Compound, Space group, Case, Method, Remark, Result
Ba6MgPbO2, Fm-3m, "(001) biaxial strain, ε = -1%", GGA-PBEsol, -, V/N 32.0 Å³/atom
MnFe3, P6_3/mmc, -, r²SCAN, doubtful, elastic stiffness coefficient c11 -12.33 GPa; elastic stiffness coefficient c12 343.4 GPa; elastic stiffness coefficient c13 85.17 GPa; elastic stiffness coefficient c33 278.8 GPa; elastic stiffness coefficient c44 19.91 GPa
MgHCl, P63/mmc, +1.5% biaxial strain in the (11-20) plane, GGA-PBEsol, -, theoretical energy gap 2.80 eV
HfZrGe2O8, P-42m, -, revTPSS, doubtful: it includes the strain energy of another functional's geometry, E_form -2.35 eV/atom
MgSc3Se, Cmmm, -, MACE-MPA-0 (machine-learned potential), -, E_form -0.47 eV/atom
ordered Ba0.25Ca0.75O, Cmmm, -, r2SCAN-L, -, V/N 15.6 Å³/atom
TaVSi6C8, Pm, "uniaxial ε_[100] = +3%, ε_⊥ = 0", LAK, -, total magnetic moment per atom 0.12 Bohr magnetons per atom
C10H6Ga2F4N4, C2/m, -, r2SCAN+D3(BJ), -, V/N 11.7 Å³/atom
C30H32N2O2, P-1, -, rVV10, -, theoretical energy gap 0.63 eV
AgZrNO, P4/mmm, -, r²SCAN, -, density of states N(E) averaged over approximately E_F ± 0.2 eV 0.227 states/eV per atom; Fermi velocity averaged over the Fermi surface 6.100 10⁵ m/s
RbLi2BrCl2, Immm, -1.6% uniaxial strain parallel to [010], HSE06+BSE, -, binding energy of the first direct exciton 0.859 eV; lowest bright exciton energy 5.290 eV; refractive index at λ = 589 nm from the Bethe–Salpeter equation 1.830
ordered NiWSi1.5Ge0.5, P4mm, +1.5% [100]/[001] shear strain, PBEsol+DMFT, -, long-time d-shell moment in the paramagnet (maximum over sites) 0.054 μ_B; maximum instantaneous local moment of a d shell 0.971 μ_B; mass enhancement m*/m 1.056
Au4In3Sn3Sb2, R3m, "+1% biaxial strain in the (0001) plane, other dimensions held", HSE06, -, theoretical energy gap 0.00 eV
MgLa2Co2, Cmmm, +1.2% uniaxial strain parallel to [001], r²SCAN, -, density of states N(E) averaged over approximately E_F ± 0.2 eV 0.730 states/eV per atom; spin polarization near E_F -22.03 %; largest local spin magnetic moment μ_spin 1.359 μ_B
ordered LuSe0.8S0.2, I4/mmm, -, r2SCAN+D3(BJ), -, density of states N(E) averaged over approximately E_F ± 0.2 eV 0.365 states/eV per atom
VBSe, R-3m, -, RPA@r2SCAN, -, E_form -0.76 eV/atom
PbMg4S3Se2, I4mm, -, GGA-PBEsol, -, effective mass of electrons 0.38 m_e
OsO2F4, P61, +1% biaxial strain in the (0001) plane, DD-RSH-CAM, -, theoretical minimum direct band gap 6.134 eV
Mo3Al4, I4/mmm, on the lattice of Fe3Al4, GGA-PBEsol, -, bulk modulus B 340 GPa
SnTe2 (tin ditelluride), P6_3mc, -, r2SCAN+D3(BJ), -, mass density 6.531 g/cc; average nearest-neighbour interatomic distance 2.965 Å; lattice parameter a 4.154 Å; length of lattice vector c 12.72 Å; Sn-site bond length averaged over the 6 nearest neighbours 2.967 Å
YPd4Cu2Cd, R-3m, -, r²SCAN, -, E_form -0.44 eV/atom
Ru2CuAl6, C2/c, -, MACE-MPA-0 (machine-learned potential), -, E_form -0.32 eV/atom
Os2Ni9As, P4/mmm, -, PET-OMat-S (machine-learned potential), -, lowest Γ-point phonon frequency excluding acoustic modes (imaginary reported as negative) 74.92 cm⁻¹
MnNi10, C2/m, -, PET-OMat-S (machine-learned potential), -, E_form -0.04 eV/atom
C3H5N5, P21/c, at 2 GPa, PET-OMat-S+D3(BJ) (machine-learned potential), -, lowest Γ-point phonon frequency excluding acoustic modes (imaginary reported as negative) 60.49 cm⁻¹
Ca2IrZnC, P4/mmm, -, PET-OMat-S (machine-learned potential), -, V/N 20.2 Å³/atom
BeHg3S4, P-43m, at 0.5 GPa, DSH, -, theoretical energy gap 1.43 eV
V2Si2O7, Fd-3m, -, r²SCAN, without LO-TO splitting, top zone-centre optical mode 927 cm⁻¹
PuPt2Si2, P4/nmm, "(001) biaxial strain, ε = +1.5%", GGA-PBEsol, not the ground state, ε_⊥ (normal to the (001) plane) -1.716 %
CH4N2Se, P4/nmm, -, HSE06+D3, -, theoretical minimum direct band gap 4.784 eV; orientationally averaged effective hole mass (harmonic average) 1.656 m_e
FrK2Ag3Sb2, R-3m, -, GGA-PBEsol, -, mass density 5.666 g/cc; average nearest-neighbour interatomic distance 3.080 Å; lattice parameter a 6.215 Å; length of lattice vector c 22.83 Å; K-site bond length averaged over the 14 nearest neighbours 3.746 Å
TaIrCo4, F-43m, "(001) in-plane biaxial strain of +1.5%, no out-of-plane cell relaxation", HISS, -, theoretical energy gap 0.00 eV